a shorted capacitor of polar (Pca21) ZrO2 (001) between Mo(110) electrodes, 8 cation planes thick, bcc Mo strained to fit the film, abrupt single-domain model, polarization counted from cubic fluorite, with 1/2 O removed and 1/2 N added for each outermost cation at its top interface, polarized toward the top interface by r2SCAN+rVV10 (remark: not checked against measurements) => polarization along the film normal for the mid-film structure at zero electric field, with respect to cubic fluorite 45.5 μC/cm2, D (mid-film) 43.5 μC/cm2, strain normal to the interface at the film's mid-thickness, taking bulk with the same in-plane lattice as zero 0.2 %, mean cation–anion relative polar displacement along the plane normal in the bulk 0.29 Å
subsurface interstitial N under the Si-terminated tetragonal WSi2(112) surface, the most weakly bound atom of an adsorbed layer of 4.8 N atoms/nm² (4 per cell), with the others left on the surface, most stable site 2.15 to 4.3 Å deep by RPBE on rescaled rev-vdW-DF2 geometries (remark: the same calculation in rev-vdW-DF2 missed its lab check on pure metals) => relative energy (on-surface nitrogen taken as zero) 3.08 eV
an O vacancy near the interface of amorphous SiO2 on amorphous InGaZnO4, 1.5 Å into the amorphous SiO2 from interface 2 by DFT-HSE06 (remark: one site in one model; one charge is only metastable; includes a wider rearrangement of the stack; the carrier is trapped on other atoms nearby; this method missed its lab check) => (+1/0) charge transition level above the a-InGaZnO4 VBM 2.90 eV
initially bare Ag(111), after adsorbing 6.9 N per nm², 0.86 nm² cell by r2SCAN+rVV10 (remark: a rebuilt layer, which a real surface needn't reach; from a provisional projection) => average per-bond N–Ag ICOHP of introduced nitrogen (coordinated by 6 Ag, at least one exceeding its height by more than 0.6 Å) -1.96 eV, mean nitrogen–silver bond order from ICOBI for added nitrogen that is 6-fold coordinated by silver and sits over 0.6 Å below at least one of those atoms 0.26
monoclinic HfO2(001) hydroxylated to 7.6 bridging OH nm⁻², ordered monolayer of the silanetriol C4H12O3Si (O-H* + R-Si(OH)3 → O-Si(OH)2R* + H2O, R = butyl), 3.79 molecules per nm², 1 per cell by r2SCAN+rVV10 on rev-vdW-DF2 geometries (remark: this kind of calculation missed its lab check; such changes were mostly too negative; the silanes aren't cross-linked) => ΔΦ (vacuum level shift, no band bending) -0.62 eV
polar o-HfO2 with 6.25% of the cations replaced by Ba and 3.12% of the O sites left vacant as compensation, (001) film at +2% biaxial strain, one quasi-random Hf30Ba2O62 cell, uniform polarization reversal with oxygen crossing the cation planes, through Pbcm by r2SCAN+rVV10 (remark: this method missed its lab check; real films switch at far lower fields) => theoretical intrinsic coercivity from the steepest slope of the polarization-reversal path, forward 17.2 MV/cm, intrinsic switching field from the maximum slope of the energy path, backward 17.2 MV/cm
rutile TiO2 (space group P42/mnm), Ta on Ti's site, charge 0, spin 1/2, about C2v symmetry, nucleus: Ti with 6 O at 2.00 to 2.03 Å, with the most spin by PBEsol on HSE06 geometries (remark: not checked against measurements; the defect's images may have set the spin's place) => ⁴⁷Ti quadrupolar coupling constant 10.2 MHz
quartz (SiO2) (space group P3221, trigonal), Al-Na pair (Al_Si–Na_i), charge 0 by DFT-r2SCAN (remark: such values missed their lab check) => Si 2p E_B(defective) − E_B(pristine) in the initial-state picture for an atom 4.0 Å from the defect centre 0.43 eV, Si 2p E_B(defective) − E_B(pristine) in the initial-state picture for an atom 4.2 Å from the defect centre 0.43 eV
amorphous In-Ga oxide (In:Ga = 1:1), In atom (bonded to 6 O; 3.38 Å from the defect) at an O vacancy holding one H (charge -1; as H on metal; the missing O was bonded to 2 In and 2 Ga; nearest metals Ga at 1.9 Å, In at 2.1 Å, In at 2.2 Å, Ga at 2.3 Å and Ga at 3.6 Å) by DFT-r2SCAN (remark: such values missed their lab check, which had only other elements; a learned potential made the glass; metals trap two of the electrons, and in HSE06 such forms are almost never as stable as charge +1; the sign means little, as η is near 1) => ¹¹⁵In nuclear quadrupole coupling constant (C_Q) 192 MHz, η_Q 0.98
alpha-Al2O3 (space group R-3c), C on Al's site next to Hf on Al's site, charge +1, spin 1/2, about C3 symmetry, nucleus: O with 4 Al at 1.84 to 2.00 Å, 3.86 Å from the atom with the most spin, mean of 3 alike by r2SCAN on HSE06 geometries (remark: this charge is never the stable one) => e²qQ/h for ¹⁷O 2.53 MHz, N↑ − N↓ in the atom's Voronoi cell 0.005 electrons
oxidation by aqueous H2O2 plus HCl of the Si-Si back bond of SiF-Si at a corner of an H-capped Si10 cluster ((111) model), 3 further explicit waters, etchant at 1 mol/L, its parts already together, multistep oxidation by ωB97M-V/SMD//B3LYP-D4 (remark: this method missed its lab check) => reactant-complex free energy at 25 °C, referenced to the free reactants 26.7 kJ mol⁻¹, Gibbs energy of the addition intermediate at 25 °C measured from the isolated reactants 91.4 kJ mol⁻¹, Gibbs free energy of TS2 (Si–O formation, Si–Si and O–O cleavage, H transfer) relative to the separated reactants at 25 °C 100.0 kJ mol⁻¹, product-complex free energy at 25 °C, referenced to the free reactants -480.6 kJ mol⁻¹
GaN, Ca-P pair (Ca_Ga–P_N), net spin 0 μB at charge +1 and 1 μB at charge 0, in a metastable form at charge 0 by HISS (remark: a lower electronic state was found; one vibration describes it poorly; such values missed their lab check) => Huang–Rhys factor on the q = +1 potential energy surface, starting from the q = 0 structure 39, effective phonon energy ħΩ in charge state +1, along the +1/0 configuration coordinate 50 meV, Huang–Rhys factor on the q = 0 potential energy surface, starting from the q = +1 structure 69, effective phonon energy ħΩ in charge state 0, along the +1/0 configuration coordinate 35 meV